Computed values

We ran rSCAN on ordered Zr0.5Ti0.5N in R-3m, #166 and found that its density of states within about 0.4 eV of the Fermi level is 0.365 states/eV per atom.